First-principles data

Task: estimate the r²SCAN+rVV10 result for VGeSe4 [P-3m1] (1 + 1 superlattice) (remark: doubtful: the average over energy may be far from the value at the Fermi level itself, and can even change the other way).
Answer: DOS within ~0.4 eV of EF 0.422 states/eV per atom

Task: estimate the PBE result for TiTaMo₂ [C2/m].
Answer: DOS within ~0.4 eV of EF 1.050 states/eV per atom

Q: What does HSE06 give for B2AsSb [R3m]?
A: The computed band gap Eg is 1.3 eV.

Task: estimate the PET-OMat-S (machine-learned potential) result for Hf₂Zr₂CN₃ [C2/m] (superlattice, 2/2 stacking).
Answer: bulk modulus K 239 GPa

Q: What does Stillinger-Weber (force field) give for Cd4Zn2Se3S3 [Pm] (1 + 1 superlattice)?
A: The mean atomic volume is 24 Å^3/atom.

Task: estimate the PBE result for fluorite hafnium(IV) oxide.
Answer: hole effective mass (harmonic mean over directions) 0.716 m_e

Q: What does PET-OMAD-S (machine-learned potential) give for Pb₂CSn [P3m1]?
A: The elastic stiffness coefficient c44 is 1.78 GPa, the highest Γ-point phonon frequency of the simulation cell is 524.7 1/cm and the νH is 0.416.

Task: estimate the r2SCAN result for Sr2ZrTiO6 [Pmm2].
Answer: formation energy per atom -3.5 eV per atom

Q: What does PBE give for Zr2S3Te [C2]?
A: The formation energy per atom is -1.1 eV per atom.

Q: What does r2SCAN give for CsVI₃ [P6₃/mmc]?
A: The total magnetic moment per atom is 0.6 Bohr magnetons per atom.

Task: estimate the HSE06 result for an isolated sheet of indium(II) telluride.
Answer: computed band gap Eg 2.3 eV

Task: estimate the PBE result for Co₂AgPd [P6̄m2] (superlattice, 4/4 stacking).
Answer: mean atomic volume 14 Å^3/atom